MnNi4 (Cmmm, #65) by r²SCAN => crystal density 8.71 g cm⁻³, ΔE vs. competing phases 2 meV atom⁻¹, cohesion energy 4.53 eV atom⁻¹, N(E_F) 0.56 per eV per atom
HfAu3 (Pmmn, #59) by r²SCAN => crystal density 17.79 g cm⁻³, ΔE vs. competing phases -13 meV atom⁻¹, N(E_F) 0.41 per eV per atom
ScPtCu2 (P4/mmm, #123) by r²SCAN => crystal density 10.42 g cm⁻³, ΔE vs. competing phases 148 meV atom⁻¹, cohesion energy 4.89 eV atom⁻¹, N(E_F) 0.60 per eV per atom
Zn2In2S5 (R3m, #160) by r²SCAN+rVV10 => crystal density 4.41 g cm⁻³, ΔE vs. competing phases 86 meV atom⁻¹, cohesion energy 3.45 eV atom⁻¹
RbCdCl3 (Pnma, #62) by r²SCAN+rVV10 => crystal density 3.80 g cm⁻³, ΔE vs. competing phases -26 meV atom⁻¹, cohesion energy 3.03 eV atom⁻¹
Al4Bi3As (I-42m, #121) by r²SCAN+rVV10 => crystal density 5.74 g cm⁻³, ΔE vs. competing phases 45 meV atom⁻¹, cohesion energy 3.32 eV atom⁻¹
Si24TeSe47 (P1, #1) by rev-vdW-DF2 => crystal density 3.73 g cm⁻³, ΔE vs. competing phases 19 meV atom⁻¹
Ag2HgSiTeS3 (Cm, #8) by r²SCAN+rVV10 => crystal density 5.84 g cm⁻³, ΔE vs. competing phases 68 meV atom⁻¹, cohesion energy 3.27 eV atom⁻¹
Ga4Al2O9 (P-3c1, #165) by r²SCAN => crystal density 5.70 g cm⁻³, ΔE vs. competing phases 20 meV atom⁻¹, cohesion energy 5.41 eV atom⁻¹
Mg2ZnSe2S (Cmc21, #36) by r²SCAN+rVV10 => crystal density 3.56 g cm⁻³, ΔE vs. competing phases 46 meV atom⁻¹, cohesion energy 3.59 eV atom⁻¹
Sc3Ni6Ge2 (Im-3m, #229) by r²SCAN => crystal density 6.82 g cm⁻³, ΔE vs. competing phases 20 meV atom⁻¹, cohesion energy 4.94 eV atom⁻¹, N(E_F) 0.53 per eV per atom
pirquitasite (Ag2ZnSnS4) (I-4, #82) by r²SCAN => crystal density 4.77 g cm⁻³, ΔE vs. competing phases -12 meV atom⁻¹, cohesion energy 3.28 eV atom⁻¹ [lab value: density 4.822 g/cm³ (pirquitasite, X-ray density, natural mineral)]
CuGaGeS4 (I-4, #82) by r²SCAN+rVV10 => crystal density 3.95 g cm⁻³, ΔE vs. competing phases -6 meV atom⁻¹, cohesion energy 3.95 eV atom⁻¹ [lab value: CuGaGeS4 (tetragonal): density 3.83 g/cm³ (directly measured)]
MnPt7 (Fm-3m, #225) by r²SCAN => crystal density 19.44 g cm⁻³, ΔE vs. competing phases 0 meV atom⁻¹, cohesion energy 5.65 eV atom⁻¹, N(E_F) 1.15 per eV per atom
cubic BaZrO3 (Pm-3m) by r²SCAN => crystal density 6.17 g cm⁻³, ΔE vs. competing phases -52 meV atom⁻¹, cohesion energy 6.83 eV atom⁻¹ [lab value: density 6.26 g/cm³ (pycnometry)]
body-centered cubic Ta, spin-paired calculation by r²SCAN => crystal density 16.66 g cm⁻³, cohesion energy 7.95 eV atom⁻¹, N(E_F) 1.225 per eV per atom [lab value: Ta (Im-3m): density 16.6 g/cm³ (bulk), cohesive energy 782 kJ/mol (atomisation enthalpy)]
SbF5 (C2/c, #15) by rev-vdW-DF2 => crystal density 4.06 g cm⁻³
Ag4CdGe2S7 (Cc, #9) by r²SCAN+rVV10 => crystal density 4.88 g cm⁻³, ΔE vs. competing phases 6 meV atom⁻¹, cohesion energy 3.48 eV atom⁻¹
Na2Rh12Si7 (P-6) by r²SCAN => crystal density 8.07 g cm⁻³, ΔE vs. competing phases -14 meV atom⁻¹, cohesion energy 5.51 eV atom⁻¹, N(E_F) 0.45 per eV per atom
Bi16Mg7ScO48 (Fmmm, #69) by r²SCANh => crystal density 7.88 g cm⁻³, ΔE vs. competing phases 23 meV atom⁻¹
SrCaP2 (P-62m) by r²SCAN => crystal density 3.00 g cm⁻³, ΔE vs. competing phases -4 meV atom⁻¹, cohesion energy 3.94 eV atom⁻¹
TaMnPt2 (I4/mmm, #139) by r²SCAN => crystal density 17.06 g cm⁻³, ΔE vs. competing phases 37 meV atom⁻¹, cohesion energy 6.32 eV atom⁻¹, N(E_F) 0.31 per eV per atom
RbAuBi2 (P2/m, #10) by r²SCAN+rVV10 => crystal density 8.41 g cm⁻³, cohesion energy 2.70 eV atom⁻¹, N(E_F) 0.22 per eV per atom
AlSb (F-43m, #216) by r²SCAN+rVV10 => crystal density 4.23 g cm⁻³, ΔE vs. competing phases -234 meV atom⁻¹, cohesion energy 3.50 eV atom⁻¹ [lab value: density 4.18 g/cm³ (solid at its melting point), cohesive energy 160 kcal/mol (ZnS type, atomization enthalpy at 298 K, thermochemical cycle)]